First-principles data

We ran mBEEF on a neutral Kr interstitial in Zr2S [P63/mmc] (24-atom cell, S-rich) (remark: doubtful: it includes the strain energy of another functional's geometry) and found that its formation energy E_f is 8.08 eV.
We ran r²SCAN on the SrCu(11-20) surface [R-3m, #166] (d_slab = 4.3 Å) (remark: doubtful) and found that its mean density of states in a window of roughly ±0.2 eV centred on EF is 0.474 states/eV per atom.
When the Mg2Sn2GeO8(1 0 0) surface [C2/m, #12] (d_slab = 5.0 Å) is calculated with r²SCAN, the theoretical energy band gap is 3.54 eV.
When the neutral V_Sc defect (site 2 of 2) in ordered Sc0.8In0.2N [R-3m, #166] (simulation box of 30 atoms) is calculated with PBE0, the theoretical maximum gap around the Fermi energy is 1.126 eV, the theoretical HOMO-LUMO energy gap ΔEHL is 0.000 eV, the total spin moment per cell is 1 μB and the max. atomic spin moment ms is 0.263 μB.
When the Rh_Mg defect in magnesium acetylide [P4_2/mnm, #136] (1 out of 16) is calculated with r2SCAN+rVV10, the total spin moment per cell is 1 μB and the max. atomic spin moment ms is 0.702 μB.
We ran GGA-PBEsol on the YScIr(0 0 1) surface [Pnma, #62] (d_slab = 17.1 Å) and found that its work function is 3.05 eV.
We ran AM05 on the Au_Ir defect (site 3 of 3) in Ca2Ir5B4 [Fmmm, #69] (1 out of 15) and found that its mean density of states in a window of roughly ±0.4 eV centred on EF is 0.194 states/eV per atom.
We ran DFT-LDA on the (010) surface of La5NiTe2 [Pbam] (12.5 Å film) (remark: doubtful: it includes the strain energy of another functional's geometry) and found that its γ_surf is 0.85 J m-2.
When the neutral O_i defect in sodium germanate [Cm, #8] (relative to the pure elements, supercell of 36 atoms) is calculated with PBEsol+D3(BJ) (remark: doubtful: it includes the strain energy of another functional's geometry), the formation energy E_f is 1.37 eV.
We ran GGA-PBEsol on CaZrP [P4/nmm] and found that its cell volume per atom is 21.4 A^3/atom.
When LaMn4Se8 [R-3m, #166] is calculated with PBEsol+DMFT, the largest paramagnetic-state d-shell local moment at long times is 3.140 μB and the max. d-shell μ_inst is 3.394 μB.
We ran r²SCAN on the Ga_Zn defect (site 2 of 3) in Sr2Au3Zn4Al [C222, #21] (1 out of 12) and found that its mean density of states in a window of roughly ±0.4 eV centred on EF is 0.420 states/eV per atom.
When La2Cu2SO3 [R-3m, #166] is calculated with MACE-MPA-0 (machine-learned potential), the cell volume per atom is 21.5 A^3/atom.
We ran GGA-PBEsol on the LaNiSiN(1 0 0) surface [P4/nmm, #129] (d_slab = 9.5 Å) and found that its mean density of states in a window of roughly ±0.2 eV centred on EF is 0.526 states/eV per atom.
When LaGa3Al4O12 [Cm, #8] is calculated with HSE, the formation enthalpy is -2.62 eV per atom.
When the W5Mo(1 1 0) surface [C2/m, #12] (d_slab = 6.0 Å) is calculated with optB88-vdW, the mean density of states in a window of roughly ±0.2 eV centred on EF is 1.111 states/eV per atom.
When the Pb_In defect in CuAu-type copper indium sulfide (1 out of 8) is calculated with HSE (remark: doubtful: it includes the strain energy of another functional's geometry), the substitution energy is 1.92 eV.
We ran r²SCAN on the Ta11Nb(0 1 0) surface [Cmmm, #65] (d_slab = 7.0 Å) and found that its mean density of states in a window of roughly ±0.2 eV centred on EF is 1.297 states/eV per atom.
When the Mn_Ru defect in B20 RuGe (1 out of 16) is calculated with DFT-LDA (remark: doubtful: the moment doesn't fit the electron count, so bands are partly filled on this k-mesh), the total spin moment per cell is 3.861 μB and the max. atomic spin moment ms is 2.962 μB.
When the Si_Ga defect (site 3 of 3) in Y2PdCu3Ga4 [C222, #21] (1 out of 12) is calculated with r2SCAN+D3(BJ)-ATM+SOC, the mean density of states in a window of roughly ±0.4 eV centred on EF is 0.450 states/eV per atom.
When BaPdTe [Fdd2, #43] is calculated with r²SCAN, the cell volume per atom is 29.6 A^3/atom.
We ran r²SCAN on the Ca_La defect in LaY2AlO6 [Pmn2_1, #31] (1 out of 4) and found that its total spin moment per cell is 1 μB and its max. atomic spin moment ms is 0.331 μB.
We ran HISS on the Cl_F defect (site 2 of 3) in chromium pentafluoride [C2/c, #15] (1 out of 30) (remark: doubtful) and found that its theoretical maximum gap around the Fermi energy is 2.187 eV.
When the Cs2AuBr7(1 0 0) surface [I4/mmm, #139] (d_slab = 8.0 Å) is calculated with BLYP (remark: doubtful: it includes the strain energy of another functional's geometry), the γ_surf is 0.07 J m-2.